Crystal & Case & Method & Remark & Result \\
\hline
electron-induced dipolar dissociation of gaseous ReO2Cl3 into O⁻ and ReOCl3⁺ & - & B2GP-PLYP-D3(BJ)//ωB97X-D3(BJ) & not checked against measurements & thermodynamic energy threshold E_thr at 0 K 12.18 eV \\
Heusler ScPd2Ga & r2SCAN structure & r2SCAN + SOC + Boltzmann transport with a constant mean free path & not checked against measurements; the lattice has imaginary phonons at 295 K in one or more functionals & three-axis average of the transverse orbital MR at a field-mean free path product of 100 T nm 0.81 %; three-axis average of the transverse orbital MR at a field-mean free path product of 1000 T nm 27 %; orbital LMR at B × MFP = 100 T nm (mean of three axes) 0.29 %; orbital LMR at B × MFP = 1000 T nm (mean of three axes) 8.3 % \\
aqueous oxidation of the Si-Si bond of SiH2-SiH2 in the ring SiH2(SiH2)3 (a cluster model of amorphous silicon) by peracetic acid & 3 further explicit waters, etchant at 1 mol/L, multistep oxidation & r2SCAN-D4/SMD//B3LYP-D4 & this method missed its lab check; the change with temperature is unreliable & log10 of the reaction rate per bond in 1/s from the Eyring equation at 80 °C with 1 M etchant 1.7 \\
α-cristobalite SiO2(101) with 4.9 single silanols per nm² & band of the bend of CH bonded to two C and Hf (mixed with the bend of OH bonded to Si; the 5th highest in wavenumber of 6 such; 3 modes per cell) at the reacting site after the step O-Hf(C5H5)(NMe2)2* → O-HfH(C5H5)(NMe2)* + MeN=CH2 (earlier: HfCp(NMe2)3 binds at O-H and loses NMe2 as HNMe2), 1.6 nm² cell & r2SCAN+rVV10 & the product may have lower forms & proportion of the band due to the named motion 64 % \\
stack of HfO2 (monoclinic, (010) orientation) between TiN(001) electrodes with its oxygen content raised by 7.5 atoms/nm² & Ti atom (bonded to 3 O at 1.99 to 2.10 Å and 3 N at 2.10 to 2.21 Å; 4.0 Å from the defect's centre; 0.4 Å outside the electrode's outer plane) at Al on N's site (in the electrode's outer plane) in a stack & LAK ΔSCF on r2SCAN geometries & atoms' shifts narrowly missed their lab check; one small model of the interface; includes a wider rearrangement of the stack; atoms move off their sites & Ti 2p binding energy shift with respect to the same atom without the defect 0.11 eV \\
RP Ca2HfO4 & (001) film at -2% biaxial strain, space group Pbca, the ideal Ruddlesden-Popper cell's axes a ≤ b, single domain at 0 K and fixed strain & DFT (LDA) & not checked against measurements & smallest principal component of the static permittivity tensor 15.3; middle eigenvalue of the static dielectric tensor 19.2; ε_static (largest eigenvalue) 21.0 \\
hydrogenated amorphous carbon (a-C:H) with 36% H (modelled as C96H54) & one CO2 molecule, at one cell's bottleneck, centred 1.74 Å from the nearest atom of the undisturbed glass, closest contact C to H 1.78 Å, at the transition state & r2SCAN+rVV10 & the glass is a bond-switching model; for the intact gas, which may also react with the glass & total Bader charge of the molecule -0.08 e; longest molecular bond length 1.174 Å; maximum displacement magnitude among the glass matrix atoms 0.89 Å; glass strain energy 0.80 eV \\
gas-phase dissociative ionization e⁻ + Cu(OMe) → Cu + OCH3⁺ (rearranged) + 2 e⁻ & - & B2GP-PLYP-D3(BJ)//ωB97X-D3(BJ) & not checked against measurements & thermodynamic energy threshold E_thr at 0 K 9.67 eV \\
thermal ALD of Ru on Ru(0001) from Ru(CH2CHCH2)2(cod), then HI, then H2 & doses: 10 Pa for 2 s then 100 Pa for 10 s then 100 Pa for 10 s, with 5 s purges, cod: 1,5-cyclooctadiene & a mean-field microkinetic model on RPBE//rev-vdW-DF2 (worse than guessing on published processes) & this model missed its lab check; the model has no sink for the precursor's carbon, so any that stays limits growth; no growth of Ru; that may be false, as this functional puts deposition too far uphill & net growth per cycle (GPC) of Ru at 100 °C 0.00 atoms/nm²; net growth per cycle (GPC) of Ru at 200 °C 0.00 atoms/nm²; net growth per cycle (GPC) of Ru at 300 °C 0.00 atoms/nm²; net growth per cycle (GPC) of Ru at 400 °C 0.00 atoms/nm² \\
aqueous cleavage of the Si-O bond of Si(OH)2-O in the ring Si(OH)2O(SiH2O)3 (a cluster model of SiO2) by HF2⁻ & 3 further explicit waters, etchant at 1 mol/L, associative path & LC-ωPBE-D3(BJ)/SMD//B3LYP-D4 & this method missed its lab check & free energy of the pre-reaction complex with respect to the isolated reactants at 25 °C 15.4 kJ/mol; Gibbs energy of activation Δ‡G for TS1 measured from the isolated reactants (formation of the Si-F bond, 25 °C) 49.8 kJ/mol; ΔG(INT) vs. separated reactants (adduct, 25 °C) 34.5 kJ/mol; ΔG(separated reactants → TS2) for Si–O bond cleavage with transfer of hydrogen at 25 °C 42.7 kJ/mol; ΔGPC relative to isolated reactants (T = 25 °C) 22.7 kJ/mol \\
N(CH3)2 loss from WO(N(CH3)2)* to give WO* + N(CH3)2* on tungsten (110) & - & RPBE//rev-vdW-DF2 & this method puts whole depositions too far uphill & ΔE of reaction with adsorbates at infinite separation 0.88 eV \\
a-InGaZnO (In:Ga:Zn = 4:2:3) & O vacancy holding one H (charge +1) & DFT (r2SCAN) & not checked against measurements; a learned potential made the glass; without the cell's charged background, about 0.2 eV higher per unit of positive charge; with the core hole its sign may differ; some sites include a lasting rearrangement of the glass & initial-state O 1s BE shift (avg. over O within 4 Å of the defect vs. same atoms without it, avg. of 18 sites) 0.13 eV; initial-state ΔEB(O 1s) (mean for the defect's O neighbors within 4 Å, referenced to the same atoms in the defect-free cell, lowest of 18 sites) -0.11 eV; initial-state O 1s BE shift (avg. over O within 4 Å of the defect vs. same atoms without it, max. of 18 sites) 0.22 eV \\
vacancy-compensated Be-doped Pca2₁ ZrO2, Be on 3.12% of cation sites and vacancies on 1.56% of O sites & stress-free, one quasi-random Zr31BeO63 cell, uniform polarization reversal with the polar and spacer layers swapping roles & r2SCAN+rVV10 & not checked against measurements & polarization reversal barrier 25.4 meV per formula unit; ΔE between final and initial polarization states, E_final − E_initial, with dopants kept on their original sites -5.1 meV per formula unit; Psp (half the switching charge along c) 46.7 μC/cm² \\
wurtzite GaN with 12.5% Be and 12.5% Hf on the cation sublattice & stress-free, one quasi-random Ga36Be6Hf6N48 cell & DFT-PBEsol & not checked against measurements & k_t² 8.7 % \\
gas-phase dissociative ionization e⁻ + SnMe3(OAc) → SnMe3⁺ + OAc + 2 e⁻ & - & B2GP-PLYP-D3(BJ)//ωB97X-D3(BJ) & not checked against measurements & thermodynamic energy threshold E_thr at 0 K 10.44 eV \\
dissociation of adsorbed CH3I into adsorbed CH3 and I on Ir(111) & - & rev-vdW-DF2 & not checked against measurements & ΔE of reaction with adsorbates at infinite separation -1.36 eV \\